Calculated properties

gas-phase reaction Ru(dmpd)2 + Si(OH)(NH2)3 → Ru(OSi(NH2)3)(dmpd) + Hdmpd, second reactant: a molecular model of a silanol on nitride; surface modeled: silicon nitride; Hdmpd: 2,4-dimethyl-1,3-pentadiene, dmpd: 2,4-dimethylpentadienyl; transition-state theory with Eckart tunneling on PBE0-D3(BJ)//ωB97X-D3(BJ) (remark: not checked against measurements); decadic logarithm of the reaction rate constant in cm³ per molecule per second at 100 °C in the high-pressure limit: -23.9; decadic logarithm of the reaction rate constant in cm³ per molecule per second at 200 °C in the high-pressure limit: -22.3; decadic logarithm of the reaction rate constant in cm³ per molecule per second at 300 °C in the high-pressure limit: -21.2; decadic logarithm of the reaction rate constant in cm³ per molecule per second at 400 °C in the high-pressure limit: -20.5
gas-phase formation of WO(OH)₂Cl₂ and HCl from WO(OH)Cl₃ and H₂O by protonolysis; transition-state theory with Eckart tunneling on CCSD(T)//ωB97X-D3(BJ) (remark: the same calculation in ωB97M-V missed its lab check on rates; its basis overbinds saddles with such heavy atoms, so the barrier is probably too low); decadic logarithm of the reaction rate constant in cm³ per molecule per second at 100 °C in the high-pressure limit: -14.3; decadic logarithm of the reaction rate constant in cm³ per molecule per second at 200 °C in the high-pressure limit: -14.2; decadic logarithm of the reaction rate constant in cm³ per molecule per second at 300 °C in the high-pressure limit: -14.1; decadic logarithm of the reaction rate constant in cm³ per molecule per second at 400 °C in the high-pressure limit: -14.0
gas-phase reaction between SiF$_{4}$ and SiHCl yielding the insertion product SiHClFSiF$_{3}$; transition-state theory with Eckart tunneling on PW6B95-D3(BJ)//ωB97X-D3(BJ) (remark: the same calculation in ωB97M-V missed its lab check on rates; may be far slower at low pressure); decadic logarithm of the reaction rate constant in cm³ per molecule per second at 100 °C in the high-pressure limit: -18.0; decadic logarithm of the reaction rate constant in cm³ per molecule per second at 200 °C in the high-pressure limit: -17.0; decadic logarithm of the reaction rate constant in cm³ per molecule per second at 300 °C in the high-pressure limit: -16.4; decadic logarithm of the reaction rate constant in cm³ per molecule per second at 400 °C in the high-pressure limit: -15.9
gas-phase reaction RuCp2 + Si(NH2)4 → Ru(NH2)Cp + Si(NH2)3(cyclo[CHCHCHCHCH]), second reactant: a molecular model of an amino group; surface modeled: silicon nitride; transition-state theory with Eckart tunneling on PW6B95-D3(BJ)//ωB97X-D3(BJ) (remark: not checked against measurements; in ωB97M-V at 300 °C it's limited by the products' separation, so only an upper bound; a second search found a slower path, over a saddle); decadic logarithm of the reaction rate constant in cm³ per molecule per second at 100 °C in the high-pressure limit: -54.6; decadic logarithm of the reaction rate constant in cm³ per molecule per second at 200 °C in the high-pressure limit: -44.3; decadic logarithm of the reaction rate constant in cm³ per molecule per second at 300 °C in the high-pressure limit: -37.7; decadic logarithm of the reaction rate constant in cm³ per molecule per second at 400 °C in the high-pressure limit: -33.8
protolytic cleavage of a ligand from MoI$_{4}$ by (CH$_{3}$)$_{3}$CNH$_{2}$ yielding Mo((CH$_{3}$)$_{3}$CNH)I3 and HI in the gas phase; transition-state theory with Eckart tunneling on r2SCAN-D4//ωB97X-D3(BJ) (remark: the same calculation in ωB97M-V missed its lab check on rates); decadic logarithm of the reaction rate constant in cm³ per molecule per second at 100 °C in the high-pressure limit: -19.8; decadic logarithm of the reaction rate constant in cm³ per molecule per second at 200 °C in the high-pressure limit: -18.8; decadic logarithm of the reaction rate constant in cm³ per molecule per second at 300 °C in the high-pressure limit: -18.1; decadic logarithm of the reaction rate constant in cm³ per molecule per second at 400 °C in the high-pressure limit: -17.6
the gas-phase abstraction Ru(cymene)(chd) + CH3 → Ru(cyclo[C(CH(CH2)(CH3))CHCHC(CH3)CHCH])(chd) + CH4, chd: 1,3-cyclohexadiene, cymene: p-cymene; transition-state theory with Eckart tunneling on ωB97M-V//ωB97X-D3(BJ) (remark: not checked against measurements); decadic logarithm of the reaction rate constant in cm³ per molecule per second at 100 °C in the high-pressure limit: -19.9; decadic logarithm of the reaction rate constant in cm³ per molecule per second at 200 °C in the high-pressure limit: -18.7; decadic logarithm of the reaction rate constant in cm³ per molecule per second at 300 °C in the high-pressure limit: -17.8; decadic logarithm of the reaction rate constant in cm³ per molecule per second at 400 °C in the high-pressure limit: -17.1
gas-phase abstraction Hf(N(CH3)2)3Cp + CH3 → Hf(CH3NCH2)(N(CH3)2)2Cp + CH4; transition-state theory with Eckart tunneling on r2SCAN-D4//ωB97X-D3(BJ) (remark: not checked against measurements); decadic logarithm of the reaction rate constant in cm³ per molecule per second at 100 °C in the high-pressure limit: -15.3; decadic logarithm of the reaction rate constant in cm³ per molecule per second at 200 °C in the high-pressure limit: -15.0; decadic logarithm of the reaction rate constant in cm³ per molecule per second at 300 °C in the high-pressure limit: -14.7; decadic logarithm of the reaction rate constant in cm³ per molecule per second at 400 °C in the high-pressure limit: -14.5
gas-phase protolysis Ru(C2H5)Cp(CO)2 + CH3CH2OH → Ru(CH3CH2O)Cp(CO)2 + C2H6; transition-state theory with Eckart tunneling on ωB97M-V//ωB97X-D3(BJ) (remark: this method missed its lab check on rates); decadic logarithm of the reaction rate constant in cm³ per molecule per second at 100 °C in the high-pressure limit: -44.3; decadic logarithm of the reaction rate constant in cm³ per molecule per second at 200 °C in the high-pressure limit: -38.2; decadic logarithm of the reaction rate constant in cm³ per molecule per second at 300 °C in the high-pressure limit: -34.2; decadic logarithm of the reaction rate constant in cm³ per molecule per second at 400 °C in the high-pressure limit: -31.4